Simulation summary

r2SCAN+rVV10 gives a neutral Cr antisite on the Li site (Cr(Li)) in a sheet of LiCrBr4 (supercell of 36 atoms) a net magnetic moment of the simulation cell (spin only) of 23 μ_B and a maximum site-projected spin moment of 3.685 μ_B. DFT-PBEsol gives a Hg substitutional on Al (Hg(Al)) in Ga2AlAsSe3 (Cm) (1 of 6 replaced) (remark: doubtful) a net magnetic moment of the simulation cell (spin only) of 0.228 μ_B and a maximum site-projected spin moment of 0.040 μ_B.